Computed values

According to r²SCAN, parawollastonite (CaSiO3) [P21/c] (at 600 K) has a median heat-carrier MFP of 16 nm, a median group speed of heat-conducting phonon modes of 3.8 km/s and a median lifetime of heat-carrying phonons of 4.0 ps.